| Compound | Space group | System | Functional | E_form [eV atom⁻¹] |
|---|---|---|---|---|
| CaGa5Si3 | P21/m | - | r2SCAN | -0.18 |
| triclinic Cu2 Fe1 O7 Rh3 | P-1 | - | r2SCAN+U | -0.99 |
| monoclinic Co1 Si2 Y4 | Cm | - | r2SCAN | -0.56 |
| hexagonal As4 La3 Sc1 | P63/mmc | - | r2SCAN+rVV10 | -1.62 |
| Hf2Mn4Zn3C3 | C2/c | - | r2SCAN | -0.35 |
| trigonal Cr2 Se5 W1 | P312 | - | r2SCAN+rVV10 | -0.69 |
| RhSbSe | P213 | - | r2SCAN+rVV10 | -0.65 |
| Ta2IrSi | P42/n | - | r2SCAN | -0.67 |
| Zr11VO24 | P1 | - | r2SCAN+U | -3.71 |
| tetragonal Bi1 Co2 Pd1 | I4/mmm | - | r2SCAN+rVV10 | 0.33 |
| monoclinic Te5 V1 Y2 | C2/m | - | r2SCAN+rVV10 | -1.22 |
| monoclinic Au1 O4 Pt1 | P21/c | - | r2SCAN | -0.26 |
| triclinic C1 O2 Si2 | P1 | - | r2SCAN+rVV10 | -1.89 |
| NiGaF5 | C2221 | - | r2SCAN+U | -2.63 |
| orthorhombic Al1 Be1 Co1 O4 | Pnma | - | r2SCAN+U | -2.50 |
| orthorhombic B1 H3 Mg1 | Pnma | - | r2SCAN | -0.17 |
| monoclinic In1 La1 Ni1 O6 Ru1 | Pc | - | r2SCAN+U | -2.04 |
| monoclinic Co1 O5 Sr2 Y1 | Cc | - | r2SCAN+U | -2.82 |
| rhombohedral Fe1 Ni2 O6 Ru1 | R3 | - | r2SCAN+U | -1.33 |
| hexagonal Mn12 Nb2 Ti3 Zr1 | P-62m | - | r2SCAN | -0.11 |
| tetragonal Al1 Ge1 Mn6 | P4/mmm | - | r2SCAN | -0.18 |
| orthorhombic Al1 Ba1 In1 Si1 | Cmcm | - | r2SCAN | -0.41 |
| hexagonal Mo1 N2 Zn1 | P63mc | - | r2SCAN | -0.42 |
| cubic Al1 Na1 Pd2 | Fm-3m | - | r2SCAN | -0.45 |
| orthorhombic Hg5 O1 P2 Zn1 | I212121 | NSP calculation | r2SCAN+rVV10 | -0.03 |
| monoclinic Ag1 Ca1 O2 | C2/m | - | r2SCAN | -1.67 |
| trigonal Ag1 Sb2 Ta1 Te6 | P-3 | - | r2SCAN+rVV10 | -0.14 |
| monoclinic Co1 O7 Se1 W1 | P21 | - | r2SCAN+U+rVV10 | -1.43 |
| InSi3N5 | P212121 | - | r2SCAN | -0.96 |
| monoclinic As4 Ba3 Cu1 La1 | P21/c | - | r2SCAN | -1.24 |
| monoclinic Ga2 O6 Ru1 | P21/c | - | r2SCAN | -1.47 |
| tetragonal Sb3 Te7 | I4/mmm | - | r2SCAN+rVV10 | 0.09 |